DFT results

- HfCoSi (1 0 0) (space group P4/nmm), slab thickness = 11.1 Å: SevenNet-l3i5 (machine-learned potential) specific surface energy 2.09 J/m2
- PdNi2Au3Sn6 (space group P-3m1), (10-10) surface, 3.6 Å film: HSE06 hybrid DFT (remark: doubtful: it includes the strain energy of another functional's geometry) specific surface energy 0.80 J/m2